DFT results

- TaRu₃O₈ (tantalum ruthenium oxide) in No. 148: HSE (remark: doubtful: it includes the strain energy of another functional's geometry) formation energy per atom -1.3 eV per atom
- BaMgCu₂P₂ (barium magnesium copper phosphide) in No. 164: r²SCAN formation energy per atom -0.7 eV per atom
- CsInSnF₆ (cesium indium tin fluoride) in No. 149: r²SCAN formation energy per atom -2.6 eV per atom
- Mg2HfZrIr2Ga2 in P-4m2: BLYP (remark: doubtful: it includes the strain energy of another functional's geometry) formation energy per atom -0.5 eV per atom